Calculated properties

## GaP (F-43m, No. 216), He interstitial at the (111) CTB, a rotation twin, charge 0, relative to its lowest site in the bulk
HSE06 on r2SCAN geometries (VASP) results
remark: not checked against measurements
relative defect energy ΔE at a site with 3 gallium and 3 phosphorus neighbours, 0.1 Å from the fault mid-plane on the anion-face side: -0.214 eV

## CdSe (P63mc, No. 186), Cu on an interstitial site at the deformation-type I2 stacking fault on (0001), charge +1, relative to its lowest site in the bulk on the polar fault's lower-energy side
r2SCAN (VASP) results
remark: not checked against measurements; uncertain by about 0.01 eV from the potential step across the fault
relative energy of the site coordinated by 3 Se, 12.4 Å from the fault centre towards the anion-terminated face: 0.021 eV